{"compound": "Pd5P8S2", "space_group": "P21/c", "method": "rev-vdW-DF2", "net magnetic moment [μB/atom]": 0.0}
{"compound": "Er2SiO4Se", "space_group": "Pbcm", "method": "r²SCAN", "remark": "4f moments left out", "net magnetic moment [μB/atom]": 0.0}
{"compound": "BiSb7O19", "space_group": "Pc", "method": "r²SCAN", "net magnetic moment [μB/atom]": 0.0}
{"compound": "ScIn4S6 (scandium indium sulfide)", "space_group": "C2/m", "method": "GGA-PBEsol", "net magnetic moment [μB/atom]": 0.0}
{"compound": "Fe4RuSi5", "space_group": "R-3m", "method": "GGA-PBEsol", "net magnetic moment [μB/atom]": 0.0}
{"compound": "FeCo2Ge2", "space_group": "Pmma", "method": "r²SCAN", "remark": "the magnetic order is undecided", "net magnetic moment [μB/atom]": 0.7}
{"compound": "SiTeS", "space_group": "I212121", "method": "r2SCAN+rVV10", "net magnetic moment [μB/atom]": 0.0}
{"compound": "Bi2MgSnS5 (bismuth magnesium tin sulfide)", "space_group": "P3m1", "method": "r²SCAN", "net magnetic moment [μB/atom]": 0.0}
{"compound": "Y4As3Se", "space_group": "Pm-3m", "method": "r²SCAN", "net magnetic moment [μB/atom]": 0.0}
{"compound": "WNiB", "space_group": "Pnma", "method": "r²SCAN", "net magnetic moment [μB/atom]": 0.0}
{"compound": "Ba3CaCe4P8 (barium calcium cerium phosphide)", "space_group": "R-3m", "method": "r²SCAN", "net magnetic moment [μB/atom]": 0.0}
{"compound": "cubic CaHfF6", "method": "r2SCAN+rVV10", "net magnetic moment [μB/atom]": 0.0}
{"compound": "BaW6Br3Cl11", "space_group": "R3", "method": "r²SCAN", "net magnetic moment [μB/atom]": 0.0}
{"compound": "Re-Os-Pt compound Re3Os4Pt", "space_group": "P-6m2", "method": "r²SCAN", "net magnetic moment [μB/atom]": 0.0}
{"compound": "GeSiB31As31", "space_group": "R3m", "method": "HSE06", "net magnetic moment [μB/atom]": 0.0}
{"compound": "Ti2Nb2W3Si4N13", "space_group": "P3m1", "method": "r²SCAN", "net magnetic moment [μB/atom]": 0.0}
{"compound": "TaNb2VIr4Ge4", "space_group": "Pm", "method": "r²SCAN", "net magnetic moment [μB/atom]": 0.1}
{"compound": "LaAuSc2Te6 (lanthanum gold scandium telluride)", "space_group": "Cmc21", "method": "r²SCAN", "net magnetic moment [μB/atom]": 0.0}
{"compound": "CrRh3O6", "space_group": "Pc", "method": "r²SCAN", "net magnetic moment [μB/atom]": 0.0}
{"compound": "GdAu3O6 (gadolinium gold oxide)", "space_group": "P-1", "method": "r²SCAN", "remark": "the magnetic order is undecided", "net magnetic moment [μB/atom]": 0.0}
{"compound": "Nb4WSi3 (niobium tungsten silicide)", "space_group": "I4/mcm", "method": "r²SCAN", "net magnetic moment [μB/atom]": 0.0}
{"compound": "NaYZn2Te4", "space_group": "P-3m1", "method": "r2SCAN+rVV10", "net magnetic moment [μB/atom]": 0.0}
{"compound": "La2Si2P5H", "space_group": "P21", "method": "r²SCAN", "net magnetic moment [μB/atom]": 0.0}
{"compound": "MnSiN2", "space_group": "P41212", "method": "r²SCAN", "net magnetic moment [μB/atom]": 0.0}